Calculated properties

With PET-OMat-S (machine-learned potential), we obtain for Ga₄Al₂P₃Sb₂As (R3) a formation energy of -0.31 eV/atom. With HSE06, we obtain for the (11-20) WMo₂CrN₄ surface (P-6m2) (film thickness 5.6 Å) a calculated band gap of 0.00 eV. With HISS, we obtain for a film, in (001) orientation, of YAgS₂ (slab thickness of about 12 Å, indexed in the ordered cell, S atoms nearest the surface replaced with O) a calculated smallest direct gap of 2.137 eV. With HSE12s+SOC, we obtain for WMoGe₂Si₂ (P4/mmm) a calculated band gap of 0.00 eV. Calculations on the (100) surface of Sc2Pt2Ga (Immm) (4.2 Å film) with PBEsol yield a surface energy of 1.63 J/m2. With r2SCAN, we obtain for a neutral Se vacancy (site 2 of 3) in Cd2SSe (Pm) (24-atom cell) a mean outward shift of the defect site's first shell of neighbours of -0.268 Å and a largest shift of a host atom of 0.761 Å. With TM, we obtain for neutral interstitial He (Heᵢ) in Ba₅Ca (P4/mmm) (simulation box of 24 atoms) a density of states within about 0.4 eV of the Fermi level of 1.533 states/eV per atom. Calculations on neutral antisite Cl on the S sublattice (Cl_S) in Mn₂SCl₂ (C2/m) (pure-element reservoirs, 30-atom supercell) with LDA (remark: doubtful: it includes the strain energy of another functional's geometry) yield a formation energy of 0.51 eV. Calculations on the (010) surface of Ag3SiTe4 (Pmn21) (7.6 Å film) with LDA yield a density of states within about 0.2 eV of the Fermi level of 0.347 states/eV per atom. With revTPSS, we obtain for Cu3Au-type TaIr₃ a calculated band gap of 0.00 eV. With PBEsol, we obtain for Cd3PtAu2 (P4/mmm) a density of states within about 0.4 eV of the Fermi level of 0.308 states/eV per atom. With PBEsol, we obtain for the (100) CsGdTe₄ surface (P4/nbm) (film thickness 10.2 Å) an electron affinity of 3.77 eV. With MACE-MPA-0 (machine-learned potential), we obtain for Al₃GaSe₃S₂ (Cm) a formation energy of -0.68 eV/atom. As measured, bulk SrTiO3 (perovskite) has a band gap of 3.2 eV (indirect, approximate). With HSE06, we obtain for a (010)-oriented surface of SrTiO₃ (strontium titanate) (P2₁/m) (film thickness 5.8 Å) a calculated band gap of 4.91 eV. Calculations on the (110) CdZnS₂ surface (Pmn2₁) (film thickness 3.4 Å) with rev-vdW-DF2 yield an ionization potential of 5.97 eV. Calculations on IrCu₃ (R-3m) with MACE-MPA-0 (machine-learned potential) yield a formation energy of 0.06 eV/atom.